Calculations on CuIrTi₂Zr₂ [P4/mmm, No. 123] with hybrid DFT (HSE06) yield a density of states within about 0.2 eV of the Fermi energy of 0.391 states/eV per atom.
Calculations on CoGeMn₂ [F4̄3m, No. 216] (pressure: 4 GPa) with DFT (LDA) yield a density of states within about 0.2 eV of the Fermi energy of 0.871 states/eV per atom, a mean Fermi speed of 1.296 10⁵ m/s, a spin polarization around the Fermi energy of 87.83 % and a maximum site-projected spin moment of 2.384 Bohr magnetons.